{"formula": "ordered Hf0.5Zr0.5Ni2", "sg": "F-43m", "xc": "DFT (r2SCAN)", "Ni–Ni nearest-neighbor distance [Å]": 2.43, "NN Hf–Ni separation [Å]": 2.86, "NN Zr–Ni separation [Å]": 2.86}
{"formula": "SSeSn", "sg": "Pmn21", "xc": "r2SCAN+rVV10", "NN Sn–S separation [Å]": 2.59, "NN Sn–Se separation [Å]": 2.69}
{"formula": "Cl4ORb2Se", "sg": "Cmcm", "xc": "r2SCAN+rVV10", "NN O–Se separation [Å]": 1.60, "NN Se–Cl separation [Å]": 2.51, "NN Rb–O separation [Å]": 3.24, "NN Rb–Cl separation [Å]": 3.28}
{"formula": "BaLa2Zn6", "sg": "P6/mmm", "xc": "DFT (r2SCAN)", "Zn–Zn nearest-neighbor distance [Å]": 2.57, "NN La–Zn separation [Å]": 3.29, "NN Ba–Zn separation [Å]": 3.36}
{"formula": "Cl3Cu3O3Te", "sg": "P-1", "xc": "r2SCAN+U", "NN O–Te separation [Å]": 1.89, "NN Cu–O separation [Å]": 1.93, "NN Cu–Cl separation [Å]": 2.28}
{"formula": "Ir2MnV", "sg": "Pmm2", "xc": "DFT (r2SCAN)", "NN V–Ir separation [Å]": 2.60, "NN Mn–Ir separation [Å]": 2.62}
{"formula": "C11H16NO5P", "sg": "P21", "xc": "r2SCAN+rVV10", "NN H–O separation [Å]": 0.98, "NN H–N separation [Å]": 1.03, "NN C–H separation [Å]": 1.08, "NN C–O separation [Å]": 1.22, "C–C nearest-neighbor distance [Å]": 1.39, "NN P–O separation [Å]": 1.51}
{"formula": "La2Pd6Si3", "sg": "P-62m", "xc": "DFT (r2SCAN)", "NN Pd–Si separation [Å]": 2.44, "NN La–Pd separation [Å]": 3.01}
{"formula": "Rb2ReH9", "sg": "P-62m", "xc": "DFT (r2SCAN)", "NN Re–H separation [Å]": 1.67, "NN Rb–H separation [Å]": 2.81}
{"formula": "Al5CaSc4", "sg": "P4/mmm", "xc": "DFT (r2SCAN)", "NN Sc–Al separation [Å]": 2.91, "NN Ca–Al separation [Å]": 3.19}
{"formula": "MoRh6Zn5", "sg": "Cmmm", "xc": "DFT (r2SCAN)", "NN Rh–Zn separation [Å]": 2.57, "NN Mo–Rh separation [Å]": 2.58}
{"formula": "CuVZn", "sg": "I4mm", "xc": "DFT (r2SCAN)", "NN Cu–Zn separation [Å]": 2.55, "NN V–Cu separation [Å]": 2.64}
{"formula": "TlZnInS3", "sg": "P21/m", "xc": "r2SCAN+rVV10", "NN Zn–S separation [Å]": 2.31, "NN In–S separation [Å]": 2.59, "NN Tl–S separation [Å]": 3.13}
{"formula": "Ga2O18Se6Zn3", "sg": "P21/c", "xc": "DFT (r2SCAN)", "NN Se–O separation [Å]": 1.69, "NN Ga–O separation [Å]": 1.91, "NN Zn–O separation [Å]": 1.99}
{"formula": "NiO8Pb2Pu", "sg": "Cmmm", "xc": "r2SCAN+U", "NN Pu–O separation [Å]": 2.01, "NN Ni–O separation [Å]": 2.09, "NN Pb–O separation [Å]": 2.13}
{"formula": "ZrAg5", "sg": "P4/mmm", "xc": "DFT (r2SCAN)", "Ag–Ag nearest-neighbor distance [Å]": 2.88, "Zr–Zr nearest-neighbor distance [Å]": 2.97}
{"formula": "Br5HgLiRb2", "sg": "Cmc21", "xc": "r2SCAN+rVV10", "NN Li–Br separation [Å]": 2.44, "NN Hg–Br separation [Å]": 2.64, "NN Rb–Br separation [Å]": 3.32}
{"formula": "Y6As2PSe3", "sg": "C2/m", "xc": "DFT (r2SCAN)", "NN Y–P separation [Å]": 2.77, "NN Y–As separation [Å]": 2.84, "NN Y–Se separation [Å]": 2.93}
{"formula": "Mn8Nb3Rh", "sg": "P3m1", "xc": "DFT (r2SCAN)", "Mn–Mn nearest-neighbor distance [Å]": 2.42, "Nb–Nb nearest-neighbor distance [Å]": 2.85, "NN Nb–Rh separation [Å]": 2.85}
{"formula": "Cr5Ge3C", "sg": "P63/mcm", "xc": "DFT (r2SCAN)", "NN Cr–C separation [Å]": 2.05, "NN Cr–Ge separation [Å]": 2.54}
{"formula": "C9H15NO8", "sg": "P21", "xc": "r2SCAN+rVV10", "NN H–O separation [Å]": 0.97, "NN H–N separation [Å]": 1.02, "NN C–H separation [Å]": 1.08, "NN C–O separation [Å]": 1.23}
{"formula": "As4Ca2HfSc", "sg": "P2/m", "xc": "DFT (r2SCAN)", "NN Hf–As separation [Å]": 2.72, "NN Sc–As separation [Å]": 2.75, "NN Ca–As separation [Å]": 2.94}
{"formula": "CrFe4Pd", "sg": "F-43m", "xc": "DFT (r2SCAN)", "Fe–Fe nearest-neighbor distance [Å]": 2.40, "NN Cr–Fe separation [Å]": 2.81, "NN Fe–Pd separation [Å]": 2.81}
{"formula": "CdCl8NpTl2", "sg": "P2/m", "xc": "r2SCAN+rVV10", "NN Cd–Cl separation [Å]": 2.43, "NN Np–Cl separation [Å]": 2.59, "NN Tl–Cl separation [Å]": 3.09}